crystal  space group  functional  result
Zr2ON2  Cc  DFT (r2SCAN)  average volume per atom 12.9 Å³ per atom
Ca4P6N12S  I-43m  r2SCAN + spin-orbit coupling  depth of the split-off band below the valence-band maximum 0.007 eV; valence-band spin splitting 0.00 meV; magnitude of the conduction-band spin splitting 0.00 meV
RbBrF2  P6_3/mmc  DFT (r2SCAN)  electron effective mass mn* (density of states) 1.3 mₑ; electron effective density of states (Nc) at 300 K 3.6e+19 cm⁻³; energy distance from the lowest conduction band to the next 0.49 eV; hole mass 5.8 mₑ; hole density-of-states effective mass 8.2 mₑ; Nv at 300 K 5.9e+20 cm⁻³
MnInTeO6  Pc  r2SCAN+U  Vzz at the Mn nucleus 7.24 ×10²¹ V/m²; ηQ(Mn) 0.22; magnitude of the Mn quadrupole coupling constant 57.8 MHz; highest ν_NQR(Mn) 17.2 MHz; Vzz at the In nucleus 6.28 ×10²¹ V/m²; ηQ(In) 0.60
Sr2Zn3F10  C2/m  DFT (r2SCAN)  splitting of the top two valence bands 0.00 eV
Co2RhIr  I-4m2  DFT (r2SCAN)  magnetic moment on the rhodium atom 0.17 Bohr magnetons; magnetic moment on the iridium atom 0.39 Bohr magnetons
LaPtAl4Ge2  R-3m  DFT (r2SCAN)  imaginary part of the dielectric constant due to interband transitions at 0.5 eV 20; imaginary part of the dielectric constant due to interband transitions at 0.75 eV 21; imaginary part of the dielectric constant due to interband transitions at 1 eV 17; imaginary part of the dielectric constant due to interband transitions at 1.25 eV 15; imaginary part of the dielectric constant due to interband transitions at 1.5 eV 14; imaginary part of the dielectric constant due to interband transitions at 2 eV 24
D023 MgAg3  I4/mmm  DFT (r2SCAN)  closest Ag–Ag contact distance 2.89 angstrom; Mg–Ag nearest-neighbor distance 2.89 angstrom
Rb3PdBr6  P2_1/c  r2SCAN+rVV10  average volume per atom 34.8 Å³ per atom
Ba3Ti4Nb4O21  C2/c  DFT (r2SCAN)  electron effective mass mn* (density of states) 0.80 mₑ; electron effective density of states (Nc) at 300 K 1.8e+19 cm⁻³; energy distance from the lowest conduction band to the next 0.39 eV; hole mass 4.3 mₑ; hole density-of-states effective mass 4.2 mₑ; Nv at 300 K 2.2e+20 cm⁻³
TlCaGeCl5  C2/c  r2SCAN+rVV10  average volume per atom 29.8 Å³ per atom
CaZr2N3  Immm  DFT (r2SCAN)  elastic constant C44 113 GPa; elastic constant C55 5.6 GPa; elastic constant C66 94.4 GPa